rhombohedral Sr3VBiO8 (space group R3m) was studied in PBEsol+U, where its mean electronic relative permittivity equals 4.151, its long-wavelength refractive index (mean over directions) equals 2.037 and its birefringence (extraordinary less ordinary index) equals -0.046. rhombohedral ordered Cs0.5K0.5Cl0.5I0.5 (space group R3m) was studied in DFT-PBEsol, where its volume equals 41.7 Å³/atom. monoclinic LaLuNb2O8 (space group Cm) (-1% biaxial strain in the (001) plane) was studied in DFT-r2SCAN, where its volume equals 13.2 Å³/atom. Within vdW-DF2, monoclinic CdPb3SSeTe2 (space group Cm) is found to have a hole mass (harmonic mean over directions) of 0.234 m_e. trigonal Nb2C (space group P-3m1) was studied in r²SCAN+D3(BJ)-ATM, where its volume equals 14.0 Å³/atom. Within vdW-DF2, β-TaNO (space group P2_1/c) (-1% biaxial strain in the (001) plane) is found to have an energy relative to the unstrained cell of 3.550 meV/atom and a mean in-plane stress, positive in tension of -4.943 GPa. Within DFT (LDA), trigonal Zr3S3Se2Te (space group P3m1) (-1.6% biaxial strain in the (0001) plane) is found to have a density of states within about 0.2 eV of the Fermi level of 0.217 states/eV per atom, an energy relative to the unstrained cell of 5.747 meV/atom and a mean in-plane stress, positive in tension of -2.450 GPa. Within optB86b-vdW, orthorhombic MgHg2S3 (space group Cmc2_1) (remark: doubtful: it includes the strain energy of another functional's geometry) is found to have an energy of formation of -0.64 eV/atom. triclinic Bi2Sb4O8S (space group P-1) was studied in optPBE-vdW, where its volume equals 18.8 Å³/atom. Within DFT-HSE06, cubic ordered LiCl0.75Br0.25 (space group Pm-3m) (-1.2% biaxial strain in the (001) plane) is found to have a volume of 17.5 Å³/atom. tetragonal Ti3Zn2In (space group P4/mmm) was studied in DFT-HSE06, where its lowest optical phonon at the zone centre (negative if imaginary) equals 84.34 cm⁻¹. tetragonal ordered Mg0.2Hg0.8Se0.8Te0.2 (space group I-4m2) (+1.2% biaxial strain in the (001) plane) was studied in DFT-PBEsol, where its energy relative to the unstrained cell equals 1.012 meV/atom and its mean in-plane stress, positive in tension equals 0.457 GPa. Within DFT-PBEsol, tetragonal Sr2HFCl2 (space group P-4m2) is found to have a theoretical smallest direct gap of 4.162 eV. trigonal Zr3S5Te (space group P3m1) (at 3 GPa) was studied in optPBE-vdW, where its density of states within about 0.2 eV of the Fermi level equals 0.225 states/eV per atom. orthorhombic Cu2GeSTe2 (space group Imm2) was studied in DFT-PBEsol, where its bulk modulus equals 64 GPa. Within HSE12, Pb2FeWO6 (space group Fm-3m) is found to have a theoretical band gap of 0.00 eV. V6RhSi (space group Pm-3) was studied in DFT-PBEsol, where its volume equals 12.9 Å³/atom. Within MS-PBEl, Cs2NaIrCl6 (space group P-3m1) is found to have a volume of 33.4 Å³/atom. Within LAK, orthorhombic Cd3SSeTe (space group Imm2) (remark: doubtful: it includes the strain energy of another functional's geometry) is found to have an energy of formation of -0.76 eV/atom. orthorhombic Li2SnO3 (space group Cmmm) (+2.4% uniaxial strain along [100]) was studied in DFT-HSE06, where its lowest optical phonon at the zone centre (negative if imaginary) equals 227.4 cm⁻¹. trigonal Al2TaC3 (space group P-3m1) (-1% biaxial strain in the (10-10) plane) was studied in MACE-MPA-0 (machine-learned potential), where its lowest optical phonon at the zone centre (negative if imaginary) equals 80.31 cm⁻¹. When ZnGeAs2 (chalcopyrite, I-42d) at ambient pressure is measured, a = 5.672, c = 11.153 Å (298 K) and the density is 5.32 g/cm³. Within DFT-r2SCAN, chalcopyrite ZnGeAs2 (space group I-42d) (at 2 GPa) is found to have a lattice constant a of 5.623 Å, a lattice constant c of 11.10 Å, a density of 5.449 g/cm³, a mean distance to the nearest neighbour of 2.423 Å and a mean distance from the Ge site to its 4 nearest neighbours of 2.423 Å. Within MS1, hexagonal TaMoPt6 (space group P-6m2) is found to have an energy of formation of -0.53 eV/atom. Within MS-PBEl, CuAl5 (space group P2/m) (on the lattice of AgAl5) is found to have a density of states within about 0.2 eV of the Fermi level of 0.390 states/eV per atom.